## MnNi9Zn2 in P4/mmm
DFT (r2SCAN) results
unscreened Drude plasma energy: 5.12 eV
smallest principal Drude plasma energy ħω_p: 4.93 eV
ħω of the lowest plasmon: 11.27 eV
plasmonic quality factor −ε_1/ε_2 at 633 nm: 0.52
total solar absorptance of an opaque surface: 33 %
visible light transmittance of a 10 nm film: 22 %

## CrPO4 in Pnma
r2SCAN+U results
formation energy from the elements: -2.44 eV per atom

## Ti2SeS3 in R-3m
r2SCAN+rVV10 results
reflectivity (450 nm): 22 %
reflectivity (550 nm): 41 %
reflectivity (633 nm): 46 %
reflectivity (650 nm): 46 %

## YMnCoB2 in I-4m2
DFT (r2SCAN) results
imaginary part of the interband dielectric function at 3 eV: 13
imaginary part of the interband dielectric function at 5 eV: 9.1

## SrAgTeBr in R-3m
r2SCAN+rVV10 results
E above hull: 37 meV per atom
cohesive energy: 3.69 eV per atom
density ρ: 5.36 g cm⁻³
spin-orbit-corrected formation energy per atom: -1.406 eV per atom

## Zr2Pd4Zn3 in C2/m
DFT (r2SCAN) results
formation energy from the elements: -0.62 eV per atom

## LaAsS in Pnma
r2SCAN shifted to the HSE06 gap results
refractive index n along [100] at λ = 589 nm: 4.44
b-axis refractive index at 589 nm: 5.11
n_c(589 nm): 2.93

## K2NaFeO3 in Cmme
r2SCAN+U results
C11: 110 GPa
C12: 30.6 GPa
C13: 46.6 GPa
C22: 91.4 GPa
C23: 35.2 GPa
C33: 110 GPa

## Ni8Al2Si in C2/m
DFT (r2SCAN) results
electronic density of states at the Fermi level N(E_F): 0.77 per eV per atom

## Pd4Ag in Immm
DFT (r2SCAN) results
real permittivity ε′ at 633 nm: -13
imaginary part of the dielectric constant at a wavelength of 633 nm: 18

## Ta3Mo3N4 in P4mm
DFT (r2SCAN) results
Ta-5d N(E_F) per eV per Ta atom: 0.29
Mo-4d N(E_F) per eV per Mo atom: 0.55
N-2p N(E_F) per eV per N atom: 0.078

## K2LaNpTe4 in P2/m
r2SCAN+rVV10 shifted to the HSE06 gap results
index of refraction at 589 nm almost perpendicular to the ab-plane: 2.49
b-axis refractive index at 589 nm: 3.02
refractive index at 589 nm in a direction 7° from the a axis: 3.16

## MoRh2Al8 in Immm
DFT (r2SCAN) results
on-site magnetic moment m_Mo: 0.40 μB

## La6RuBr10 in P-1
r2SCAN+rVV10 shifted to the HSE06 gap results
refractive index at 589 nm in a direction 33° from the a axis: 1.94
refractive index at 589 nm at 34° to the c axis: 2.27
RI at 589 nm (vibration direction 18° from b): 2.61

## CaCu2F6 in I4/mmm
DFT (r2SCAN) results
pressure coefficient of the band gap dE_g/dP: -11.6 meV/GPa
theoretical band gap volume deformation potential: 1.05 eV
theoretical slope of the minimum direct gap vs. ln(V/V_0): 1.05 eV
d ln M/d ln V: 0.06
modulus of hydrostatic compression: 90.5 GPa

## HoAuSn in F-43m
DFT (r2SCAN) results
Sn 5p orbital occupancy per atom: 3.1
occupied Sn 5p band centre relative to the VBM: -2.71 eV